Simulation summary

According to PET-OMat-S (machine-learned potential), Si3GeGa2 (space group F222, No. 22) has a minimum optical phonon frequency ω_min at the Γ point (imaginary modes negative) of -45.70 cm^-1.
At the MACE-MPA-0 (machine-learned potential) level, Lu (space group P63/mmc, No. 194) shows a minimum optical phonon frequency ω_min at the Γ point (imaginary modes negative) of 52.55 cm^-1.
According to PBE+U+D3(BJ)-ATM, BaSc2HfO6 (space group R32) has a minimum optical phonon frequency ω_min at the Γ point (imaginary modes negative) of -204.8 cm^-1.
At the DFT (r2SCAN) level, a sheet of InSe shows a minimum optical phonon frequency ω_min at the Γ point (imaginary modes negative) of 35.67 cm^-1.
At the DFT (PBE) level, Al3PAs2 (space group Imm2) (at 3 GPa) shows a minimum optical phonon frequency ω_min at the Γ point (imaginary modes negative) of 91.47 cm^-1.
According to DFT (LDA), In3PAs2 (space group I-4m2, No. 119) has a minimum optical phonon frequency ω_min at the Γ point (imaginary modes negative) of 51.51 cm^-1.
At the rev-vdW-DF2 level, a nanosheet of BO2N shows a minimum optical phonon frequency ω_min at the Γ point (imaginary modes negative) of 200.5 cm^-1.
At the DFT (PBE) level, 4H-SiC (+3.6% biaxial strain in the (0001) plane) shows a minimum optical phonon frequency ω_min at the Γ point (imaginary modes negative) of 189.9 cm^-1 and an average high-frequency dielectric constant of 7.311. Experiment gives unstrained SiC (4H, P63mc) an electronic permittivity of 6.56 (in the basal plane).
At the rev-vdW-DF2 level, ScInN2 (space group R-3m) shows a minimum optical phonon frequency ω_min at the Γ point (imaginary modes negative) of 132.1 cm^-1.
At the DFT (PBE) level, CoVSi (space group F-43m, No. 216) shows a minimum optical phonon frequency ω_min at the Γ point (imaginary modes negative) of 296.7 cm^-1.
At the MACE-MPA-0 (machine-learned potential) level, MoW2Si6 (space group C222, No. 21) (-0.5% uniaxial strain along [001]) shows a minimum optical phonon frequency ω_min at the Γ point (imaginary modes negative) of 126.9 cm^-1.
At the GFN1-xTB (tight binding) level, ReMo2WSe8 (space group Pmm2, No. 25) (remark: doubtful: it relaxed to a cell whose proportions differ from the given one's by over 8%) shows a minimum optical phonon frequency ω_min at the Γ point (imaginary modes negative) of 15.91 cm^-1.
According to DFT (PBEsol), C5Si (space group P3m1, No. 156) (-0.75% biaxial strain in the (0001) plane) has a minimum optical phonon frequency ω_min at the Γ point (imaginary modes negative) of 279.2 cm^-1, an average high-frequency dielectric constant of 6.972, a long-wavelength refractive index n_∞ averaged over polarisation directions of 2.640 and a birefringence (n_e − n_o) of -0.008.
According to SevenNet-l3i5 (machine-learned potential), ZrNbN2 (space group P-6m2) has a minimum optical phonon frequency ω_min at the Γ point (imaginary modes negative) of 152.3 cm^-1.
According to SevenNet-l3i5 (machine-learned potential), ZrMg4GeO8 (space group C2/m, No. 12) has a minimum optical phonon frequency ω_min at the Γ point (imaginary modes negative) of 97.74 cm^-1.
According to DFT (PBEsol), Ti2PbCaO6 (space group Pmm2, No. 25) has a minimum optical phonon frequency ω_min at the Γ point (imaginary modes negative) of 81.21 cm^-1.
At the DFT (PBEsol) level, Rh2Sr (space group Fd-3m, No. 227) shows a minimum optical phonon frequency ω_min at the Γ point (imaginary modes negative) of 81.82 cm^-1.
According to PET-MAD-S 1.6 (machine-learned potential), cuprite-type Ag2O (-0.75% uniaxial strain along [110]) has a minimum optical phonon frequency ω_min at the Γ point (imaginary modes negative) of 40.59 cm^-1.
At the DFT (PBEsol) level, MoWN2 (space group Pmm2, No. 25) shows a minimum optical phonon frequency ω_min at the Γ point (imaginary modes negative) of 108.9 cm^-1.
At the SevenNet-0 (machine-learned potential) level, beta-TaNO shows a minimum optical phonon frequency ω_min at the Γ point (imaginary modes negative) of 88.26 cm^-1.
According to MACE-MPA-0 (machine-learned potential), AlGaN2 (space group P3m1, No. 156) (-1.5% uniaxial strain along [1-100], other dimensions held) has a minimum optical phonon frequency ω_min at the Γ point (imaginary modes negative) of 172.6 cm^-1.
According to DFT (r2SCAN), Ga4P3As (space group Amm2, No. 38) has a minimum optical phonon frequency ω_min at the Γ point (imaginary modes negative) of 72.79 cm^-1, an average high-frequency dielectric constant of 9.819 and a long-wavelength refractive index n_∞ averaged over polarisation directions of 3.134.
According to DFT (PBE), Pb3S2Se (space group P-3m1, No. 164) has a minimum optical phonon frequency ω_min at the Γ point (imaginary modes negative) of 31.77 cm^-1.
According to GFN1-xTB (tight binding), wurtzite GaAs (-2% biaxial strain in the (10-10) plane) has a minimum optical phonon frequency ω_min at the Γ point (imaginary modes negative) of 42.30 cm^-1.